Calculated properties

* orthorhombic La2AuCu4Si3 (#21), In_Si center (4-fold site), 1 in 9: r²SCAN density of states within about 0.4 eV of the Fermi energy 0.417 states/eV per atom
* Pb2TiNbO6 (P4/mmm), Sb substituting for Pb, 1 in 8: HSE06 density of states within about 0.4 eV of the Fermi energy 0.285 states/eV per atom
* monoclinic Pd7Cu3 (#12), neutral H_i center, 30-atom cell: HSE06 density of states within about 0.4 eV of the Fermi energy 0.585 states/eV per atom
* tetragonal YRuSi (#129), neutral Va_Si center, 24-atom cell: vdW-DF-cx density of states within about 0.4 eV of the Fermi energy 0.751 states/eV per atom
* tetragonal Sc3Zn2Ga (#123), neutral H_i center, 24-atom cell: HSE06 density of states within about 0.4 eV of the Fermi energy 0.453 states/eV per atom
* orthorhombic Ti2Pd3 (#63): HSE06 density of states within about 0.4 eV of the Fermi energy 0.505 states/eV per atom
* trigonal NbW3S7Te (#156), N_S center (site 4 of 7), 1 in 21: HSE06+D3(BJ) density of states within about 0.4 eV of the Fermi energy 0.261 states/eV per atom
* Sc8CN3 (R-3m), Ta substituting for Sc (next to 3 N), 1 in 16: mBEEF density of states within about 0.4 eV of the Fermi energy 0.565 states/eV per atom